Computed values

compound, system, functional, remark, result
surface reaction NH3_ads → NH2_ads + H_ads on Mo(110) with 7.1 × 10¹⁴ cm⁻² of preadsorbed F, 1.12 nm² cell, harmonic transition-state theory on RPBE//rev-vdW-DF2, "the barrier may be too high, as the path starts above the reactants' lowest state; the layer rearranges into a higher form than its reference, and a lower one may exist; any barrier to entering the layer is left out", "log10(reaction probability per collision from the gas) at 300 °C, site blocking by the layer ignored -8.6"
reaction Ru(C6H6)(chd)* → Ru(cyclo[CCHCHCHCHCH])(chd)* + H* on Ru(0001) precovered with 10.1 H per nm², "1.59 nm² cell, chd: 1,3-cyclohexadiene", harmonic transition-state theory on RPBE//rev-vdW-DF2, "the search may have missed a lower arrangement of the layer; any barrier to entering the layer is left out; may be too fast, as any rise to the separated fragments isn't counted", "log10(reaction probability per collision from the gas) at 300 °C, site blocking by the layer ignored -12.7"
reaction Rh(C2H4)2(Cp)* → Rh(cyclo[CCHCHCHCH])(C2H4)2* + H* on Rh(111) precovered with 1.9 (Cp) per nm², 1.57 nm² cell, harmonic transition-state theory on rev-vdW-DF2, "this method missed its lab check on clean surfaces' barriers; any barrier to entering the layer is left out; may be too fast, as any rise to the separated fragments isn't counted", "log10(reaction probability per collision from the gas) at 300 °C, site blocking by the layer ignored 0.0"
reaction Cu(P(CH3)3)(acac)* → Cu(P(CH3)3)* + acac* on Al-terminated θ-CuAl2(001), acac: acetylacetonate, harmonic transition-state theory on optB88-vdW//rev-vdW-DF2, "the same calculation in rev-vdW-DF2 missed its lab check on barriers; the barrier may be too low, as DFT didn't follow the whole path", log10 of the probability of reaction per surface impingement from the gas at 300 °C 0.0